DFT results

formula & symmetry & system & method & remark & result & experimental value \\
\hline
InGa₂P₃ & P3m1, No. 156 & Ge replacing Ga (site 1 of 2), 1 in 8 & r2SCAN & - & calculated largest gap near EF 0.706 eV; calculated HOMO-LUMO gap 0.000 eV & - \\
SiGeO₄ & C222₁, No. 20 & - & HSE06@PBE & - & calculated band gap 6.32 eV & - \\
HfTaNbC3 & P3m1 & neutral Hf vacancy, 24-atom cell, from the pure elements & rev-vdW-DF2 & doubtful: it includes the strain energy of another functional's geometry & energy of formation 6.75 eV & - \\
NbSSe & Pm, No. 6 & - & PBE+D3(BJ) & - & mean interlayer d-spacing 6.055 Å & - \\
HgP4 & P21/c & (010) surface, 10.4 Å film & LDA & - & electron affinity χ 4.69 eV & - \\
TiCu & P-6m2 & (11-20) surface, 6.8 Å film & PBEsol & doubtful: it includes the strain energy of another functional's geometry & γ_surf 1.87 J/m^2 & - \\
RhCo & - & (100) thin film, about 8 Å thick ({0001} on the underlying hexagonal axes), with Ni for the outermost Co & r2SCAN & - & N(E) within ~0.2 eV of EF 0.868 states/eV per atom; spin polarization near EF -39.06 %; max. atomic spin moment ms 2.191 μB & - \\
HfSnO4 & P21/c & (010) surface, 7.2 Å film & r2SCAN & - & calculated band gap 2.90 eV & - \\
Ti₂Ag & I4/mmm, No. 139 & Zn replacing Ag, 1 in 9 & PBEsol & - & cell parameter a 2.875 Å; lattice constant c 11.94 Å; ⟨d⟩ from the doped site to its 12 NNs 2.867 Å; change in average atomic volume -0.568 % & - \\
TiTaSi4 & F222 & neutral Ta vacancy, 36-atom cell & PBE & - & N(E) within ~0.4 eV of EF 0.339 states/eV per atom & - \\
TiSnS₄ & Imma, No. 74 & - & PET-OMAD-S (machine-learned potential) & - & compression modulus 42 GPa & - \\
HfTaSi & Fmmm & (110) surface, 8.9 Å film & PBE & - & mean nearest-neighbour (NN) spacing 2.654 Å; distance between the top and bottom atomic planes of the slab 7.672 Å; minimum distance between any two atoms 2.542 Å & - \\
Al2GaAs3 & Cc & - & PBEsol & - & E_f -0.39 eV/atom & - \\
Co₅Os & R32, No. 155 & - & PET-OMat-S (machine-learned potential) & - & volume 11.2 Å³/atom & - \\
NiS & - & (001) thin film, about 14 Å thick, with Te for the outermost S & PBEsol & - & N(E) within ~0.2 eV of EF 0.703 states/eV per atom & - \\
MoVS3Se & P3m1 & - & PBE+D3(BJ) & - & N(E) within ~0.4 eV of EF 0.267 states/eV per atom; spin polarization near EF -16.09 %; max. atomic spin moment ms 0.731 μB & - \\
BiSbTe₃ & R3m, No. 160 & ultrathin sheet, 2 layers & PBE+D3(BJ) & doubtful & VBM depth below vacuum 4.83 eV & - \\
Cs₂O(001) surface & Pnnm, No. 58 & 8.4 Å film & HSEsol & - & VBM depth below vacuum 1.95 eV & - \\
MgZnO₂(110) surface & P4/mmm, No. 123 & 4.2 Å film & PBE+D3 & - & calculated band gap 1.55 eV & Mg0.5Zn0.5O (alloy): band gap = 4.5 eV (film, metastable solid solution) \\
InGaZnO₄ & R3m, No. 160 & Li replacing Zn, 1 in 4 & PBEsol & - & cell parameter a 3.306 Å; lattice constant c 25.71 Å; ⟨d⟩ from the doped site to its 4 NNs 2.015 Å; change in average atomic volume -0.554 % & - \\
Sn₅Si₂Ge & I4̄2m, No. 121 & - & PBEsol & - & density 5.138 g/cm3; mean nearest-neighbour (NN) spacing 2.646 Å; cell parameter a 6.156 Å; lattice constant c 12.32 Å; average distance from Ge to its 4 nearest neighbors 2.635 Å; average distance from Sn to its 4 nearest neighbors 2.693 Å & - \\
Hf₂ReS₃Se₃ & - & ultrathin sheet & PBEsol & - & mean nearest-neighbour (NN) spacing 2.459 Å; thickness d from the bottommost to the topmost atom 3.229 Å; cell parameter a 5.891 Å; average distance from Hf to its 6 nearest neighbors 2.594 Å; average distance from Re to its 6 nearest neighbors 2.454 Å & - \\
Cs₃Rb₃Cl₃I₂Br & Cmm2, No. 35 & - & r2SCAN & - & me* 0.34 m_0 & - \\
Cd₂HgSeTe₂(112̄0) surface & P3m1, No. 156 & 6.7 Å film & HSE06 & - & electron affinity χ 3.76 eV & - \\
Cd₁₂Se₉TeS₂ & Cm, No. 8 & - & PET-OMat-S (machine-learned potential) & - & compression modulus 45 GPa & - \\
TaNbB₂ & Amm2, No. 38 & Cl replacing B (site 1 of 2), 25% Cl & PBEsol & - & N(E) within ~0.4 eV of EF 0.421 states/eV per atom & - \\
γ-SnF₂ & P4₁2₁2, No. 92 & - & HSE06@PBE & - & calculated lowest direct bandgap 4.834 eV & - \\
WGe₂(110) surface & I4/mmm, No. 139 & 4.7 Å film & PBE & doubtful: it includes the strain energy of another functional's geometry & γ_surf 1.53 J/m^2 & - \\
alpha-Fe(001) surface & - & 9.8 Å film & PBE & doubtful: it includes the strain energy of another functional's geometry & γ_surf 2.77 J/m^2 & Fe (δ, Im-3m): mean surface energy = 1.91 J/m² (at melting point, in argon, zero creep) \\
Cu₂InAlO₄ & P1̄, No. 2 & Hg replacing Al, 1 in 4 & PET-OMat-S (machine-learned potential) & - & ΔE_sub 6.41 eV & - \\
NbS₂ & R3̄m, No. 166 & - & LDA & - & volume 18.5 Å³/atom & - \\
CuAl7 & P2/m & Ga substituting for Al (site 2 of 5), 1 in 28 & PBE+D3(BJ) & doubtful: it includes the strain energy of another functional's geometry & ΔE_sub 0.06 eV & - \\